formula	symmetry	case	method	highest long-lived on-site d-electron moment in the paramagnetic (PM) phase [μB]	maximum short-time (τ = 0) d-shell moment [μB]	mass enhancement m*/m
Co2NiGeSi2	P4mm	on the lattice of RuCo2GeSi2	PBEsol+DMFT	0.287	1.370	1.383
TaRh2Al	I4/mmm	-	PBEsol+DMFT	0.054	1.213	1.054